First-principles data

Within r2SCAN+rVV10 with HSE06 band edges, cubic PbS(110) grown on orthorhombic CaB₂O₄(001) is found to have a valence offset (film less substrate) of 3.48 eV.

tetragonal TmOI(001) grown on orthorhombic ScAlN₂(010) [wurtzite (10-10)] was studied in r2SCAN+rVV10 with HSE06 band edges (remark: 4f levels left out), where its valence offset (film less substrate) equals -2.09 eV and its conduction offset (film less substrate) equals -2.29 eV.

scheelite-type SrZnF₄(112) grown on orthorhombic PbCl₂(001) was studied in r2SCAN+rVV10 with HSE06 band edges, where its valence offset (film less substrate) equals -2.58 eV.

Within r2SCAN+rVV10 with HSE06 band edges, cubic SiGe(110) grown on tetragonal PbTiO₃(100) is found to have a valence offset (film less substrate) of 2.23 eV and a conduction offset (film less substrate) of 0.38 eV.